{"formula": "monoclinic ordered K0.4Li0.6I", "sg": "C2/m", "case": "substitutional zinc impurity at the lithium site (4-fold site), on 1 of 9 sublattice sites", "xc": "rMS-RPBEl", "total spin magnetic moment of the cell [Bohr magnetons]": 0.995, "highest spin moment of any atom [Bohr magnetons]": 0.333}
{"formula": "CsPbInCl6", "sg": "P312", "case": "Al substituting for Pb, 1 in 6", "xc": "GGA-PBEsol", "remark": "doubtful", "total spin magnetic moment of the cell [Bohr magnetons]": 0.500, "highest spin moment of any atom [Bohr magnetons]": 0.056}
{"formula": "ScSeCl", "case": "neutral Se vacancy in a sheet, 36-atom cell", "xc": "r²SCAN", "remark": "doubtful", "total spin magnetic moment of the cell [Bohr magnetons]": 0.500, "highest spin moment of any atom [Bohr magnetons]": 0.062}
{"formula": "triclinic VAg2AsO6", "sg": "P-1", "case": "substitutional lead impurity at the silver site (3-fold site), on 1 of 8 sublattice sites", "xc": "r²SCAN", "total spin magnetic moment of the cell [Bohr magnetons]": 1, "highest spin moment of any atom [Bohr magnetons]": 0.663}
{"formula": "tetragonal Ga2S2Te", "sg": "I4_1md", "case": "substitutional titanium impurity at the gallium site, on 1 of 12 sublattice sites", "xc": "r²SCAN", "total spin magnetic moment of the cell [Bohr magnetons]": 1, "highest spin moment of any atom [Bohr magnetons]": 0.810}
{"formula": "Ba2CuBiO6", "sg": "I4/mmm", "case": "neutral Cu vacancy, 40-atom cell", "xc": "GGA-PBEsol", "remark": "doubtful", "total spin magnetic moment of the cell [Bohr magnetons]": 0.482, "highest spin moment of any atom [Bohr magnetons]": 0.081}
{"formula": "Na2MnSnSe4", "sg": "I-4", "case": "neutral Sn vacancy, 32-atom cell", "xc": "LDA", "total spin magnetic moment of the cell [Bohr magnetons]": 0.002, "highest spin moment of any atom [Bohr magnetons]": 3.622}
{"formula": "thortveitite-type scandium pyrogermanate", "sg": "C2/m", "case": "substitutional vanadium impurity at the germanium site, x_V = 25%", "xc": "optB88-vdW", "total spin magnetic moment of the cell [Bohr magnetons]": 1, "highest spin moment of any atom [Bohr magnetons]": 0.888}